Q: What does PET-OMat-S (machine-learned potential) give for Ti3W3SiGe2 in P-62m?
A: The lowest zone-center optical phonon frequency (negative if imaginary) is 119.0 cm⁻¹.

Q: What does GGA-PBE give for Sn3Ge3As8 in R3?
A: The lowest zone-center optical phonon frequency (negative if imaginary) is 32.52 cm⁻¹.

Task: estimate the MACE-MPA-0+D3(BJ) (machine-learned potential) result for Li2TaNbO6 in Pmm2.
Answer: lowest zone-center optical phonon frequency (negative if imaginary) 75.05 cm⁻¹

Q: What does GGA-PBEsol give for Na2InSn in F-43m?
A: The lowest zone-center optical phonon frequency (negative if imaginary) is 82.55 cm⁻¹.

Task: estimate the GGA-PBE result for AuCuSn2 in P-3m1.
Answer: lowest zone-center optical phonon frequency (negative if imaginary) 75.91 cm⁻¹

Task: estimate the GGA-PBE result for AlMo in Cmmm (keeping the TiMo lattice).
Answer: lowest zone-center optical phonon frequency (negative if imaginary) -85.78 cm⁻¹

Task: estimate the PBE+D3(BJ) result for AlBNP in P-6m2 (shear strain of +1.5% between the [1-100] and [11-20] directions).
Answer: lowest zone-center optical phonon frequency (negative if imaginary) 51.50 cm⁻¹

Task: estimate the SevenNet-l3i5 (machine-learned potential) result for chalcopyrite lithium indium telluride in I-42d (+4.5% (001) biaxial strain, out-of-plane dimension fixed).
Answer: lowest zone-center optical phonon frequency (negative if imaginary) 44.32 cm⁻¹

Q: What does PET-OMat-S (machine-learned potential) give for Cd4N6ICl in C2 (remark: doubtful: it relaxed to a cell whose proportions differ from the given one's by over 8%)?
A: The lowest zone-center optical phonon frequency (negative if imaginary) is 13.69 cm⁻¹.

Q: What does GGA-PBEsol give for Zn3STe2 in P3m1?
A: The lowest zone-center optical phonon frequency (negative if imaginary) is 33.92 cm⁻¹.

Q: What does GGA-PBEsol give for a two-dimensional (2D) nanosheet of germanium monosulfide (GeS) (strained +0.5% along both in-plane axes)?
A: The lowest zone-center optical phonon frequency (negative if imaginary) is 84.29 cm⁻¹.

Q: What does GGA-PBE give for rhombohedral perovskite potassium niobium oxide (uniaxial strain ∥ [11-20]: -1.6%)?
A: The lowest zone-center optical phonon frequency (negative if imaginary) is 170.7 cm⁻¹.

Task: estimate the Stillinger-Weber (force field) result for a two-dimensional (2D) nanosheet of WMoTe4 (strained -0.8% along both in-plane axes).
Answer: lowest zone-center optical phonon frequency (negative if imaginary) 87.98 cm⁻¹

Q: What does BLYP+D3(BJ) give for ferroelectric sodium nitrite (uniaxial strain ∥ [001]: +0.8%)?
A: The lowest zone-center optical phonon frequency (negative if imaginary) is 150.0 cm⁻¹.

Task: estimate the MACE-MPA-0 (machine-learned potential) result for RuNb2N3 in I4/mmm (remark: doubtful: it relaxed to a cell whose proportions differ from the given one's by over 8%).
Answer: lowest zone-center optical phonon frequency (negative if imaginary) -171.2 cm⁻¹

Q: What does MACE-MPA-0 (machine-learned potential) give for CaCd5O6 in P-62m?
A: The lowest zone-center optical phonon frequency (negative if imaginary) is 65.98 cm⁻¹.

Q: What does SevenNet-0 (machine-learned potential) give for Al3As2Sb in I-4m2?
A: The lowest zone-center optical phonon frequency (negative if imaginary) is 76.52 cm⁻¹.

Q: What does PET-OMAD-S (machine-learned potential) give for a two-dimensional (2D) nanosheet of gallium(II) sulfide (GaS) (uniaxially strained in-plane by +6%, normal to a shortest lattice vector, remaining dimensions unchanged)?
A: The lowest zone-center optical phonon frequency (negative if imaginary) is 65.86 cm⁻¹.

Q: What does MACE-MPA-0 (machine-learned potential) give for BaSrTiZrO6 in F-43m?
A: The lowest zone-center optical phonon frequency (negative if imaginary) is -73.53 cm⁻¹.

Q: What does MS2 give for WZ gallium(III) arsenide (uniaxial strain ∥ [0001]: +2.4%)?
A: The lowest zone-center optical phonon frequency (negative if imaginary) is 58.53 cm⁻¹.

Q: What does GGA-PBEsol give for Sn3SiC4 in P-43m (+1.5% biaxial strain in the (001) plane, other dimensions held)?
A: The lowest zone-center optical phonon frequency (negative if imaginary) is 137.9 cm⁻¹, the average ε∞ is 9.581 and the static refractive index n(0) averaged over directions is 3.095.

Task: estimate the LDA result for TiSiS2 in Pmm2.
Answer: lowest zone-center optical phonon frequency (negative if imaginary) 121.1 cm⁻¹

Q: What does EAM (force field) give for CoPt2Ni in P3m1?
A: The lowest zone-center optical phonon frequency (negative if imaginary) is 61.29 cm⁻¹.

Task: estimate the SevenNet-l3i5 (machine-learned potential) result for Mn2Ir4HgGe in R-3m.
Answer: lowest zone-center optical phonon frequency (negative if imaginary) 48.99 cm⁻¹

Q: What does PBE+D3 give for Cd3ZnS4 in P-43m?
A: The lowest zone-center optical phonon frequency (negative if imaginary) is 58.20 cm⁻¹.

Q: What does PET-MAD-S 1.6 (machine-learned potential) give for C11b molybdenum disilicide (uniaxial strain ∥ [001]: +2.4%)?
A: The lowest zone-center optical phonon frequency (negative if imaginary) is 256.1 cm⁻¹.

Task: estimate the GGA-PBE result for MgB2SnO6 in R-3.
Answer: lowest zone-center optical phonon frequency (negative if imaginary) 208.2 cm⁻¹, average ε∞ 3.382, static refractive index n(0) averaged over directions 1.839 and optical birefringence (extraordinary minus ordinary) -0.157

Task: estimate the GGA-PBEsol result for 2H-aluminium phosphide.
Answer: lowest zone-center optical phonon frequency (negative if imaginary) 99.09 cm⁻¹, average ε∞ 8.407, static refractive index n(0) averaged over directions 2.900 and optical birefringence (extraordinary minus ordinary) 0.065
Measurements on AlP (F-43m) find an electronic permittivity of 7.5 (300 K). Measurements on AlP (zincblende, F-43m) find a refractive index of 3 (at 500 nm).

Q: What does GGA-PBEsol give for TiHfGe2 in P-6m2?
A: The lowest zone-center optical phonon frequency (negative if imaginary) is 80.84 cm⁻¹.

Task: estimate the SevenNet-l3i5+D3(BJ) (machine-learned potential) result for In2GaAlO6 in Cm.
Answer: lowest zone-center optical phonon frequency (negative if imaginary) 65.38 cm⁻¹

Q: What does PBE+D3(BJ) give for antimony(III) telluride (Sb2Te3) in R-3m (uniaxial strain ∥ [11-20]: +0.75%)?
A: The lowest zone-center optical phonon frequency (negative if imaginary) is 52.07 cm⁻¹.

Q: What does SevenNet-l3i5 (machine-learned potential) give for In2Ga3AlN6 in P3m1?
A: The lowest zone-center optical phonon frequency (negative if imaginary) is 53.57 cm⁻¹.